Computed values

amorphous In-Zn oxide (In:Zn = 1:1), O atom (bonded to 1 In and 3 Zn; to 2 In and 2 Zn without the defect; 3.06 Å from the defect) at an O vacancy holding one H (charge +1; as H on metal; the missing O was bonded to 1 In and 3 Zn; nearest metals Zn at 1.9 Å, Zn at 2.0 Å, Zn at 2.2 Å, In at 2.4 Å and Zn at 3.0 Å) by HSE06 on r²SCAN geometries (remark: such values missed their lab check; a learned potential made the glass) → quadrupole coupling C_Q of ¹⁷O 2.05 MHz
a-InGaZnO4 at a low density of 4.75 g/cm³, O atom (bonded to 2 In, 1 Ga and 1 Zn at 1.87 to 2.30 Å), sample 2, generated by quenching, no defect introduced by r2SCAN meta-GGA (remark: such values missed their lab check; a learned potential made the glass) → quadrupole coupling C_Q of ¹⁷O -2.33 MHz, field-gradient asymmetry η 0.82
amorphous phase of In-Ga-Zn-O with 1:1:2 cation stoichiometry, O atom (bonded to 3 In and 1 Ga; 3.90 Å from the defect) at an O vacancy holding two H (charge 0; as two H on metals; the missing O was bonded to 2 In and 2 Zn; nearest metals Zn at 1.8 Å, In at 2.2 Å, In at 2.4 Å, Zn at 3.0 Å and Ga at 3.4 Å) by LAK on r²SCAN geometries (remark: such values missed their lab check; a learned potential made the glass) → quadrupole coupling C_Q of ¹⁷O 3.03 MHz
amorphous phase of In-Ga-Zn-O with 4:1:1 cation stoichiometry, O atom (neighbours In at 2.03 Å (which has 4 O), In at 2.14 Å (4 O), In at 2.17 Å (6 O); 2.0 Å from the defect) at an O vacancy (charge +2; the missing O was bonded to 4 In; nearest metals In at 2.2 Å, In at 2.2 Å, In at 2.7 Å, In at 3.4 Å and In at 3.7 Å) by HSE06 on r²SCAN geometries (remark: such values missed their lab check; a learned potential made the glass; includes a lasting rearrangement of the glass) → quadrupole coupling C_Q of ¹⁷O 6.64 MHz, field-gradient asymmetry η 0.12